{"compound": "Cs2RbAs2Cl9", "space_group": "P-3m1", "method": "r2SCAN+rVV10", "volume per atom [Å^3/atom]": 28.9}
{"compound": "CsAg2MoCl8", "space_group": "P-1", "method": "r2SCAN+U+rVV10", "volume per atom [Å^3/atom]": 26.5}
{"compound": "CaZn5", "space_group": "Cmcm", "method": "r2SCAN", "volume per atom [Å^3/atom]": 17.7}
{"compound": "Ca6ZnIn", "space_group": "I4/mmm", "method": "r2SCAN", "volume per atom [Å^3/atom]": 34.7}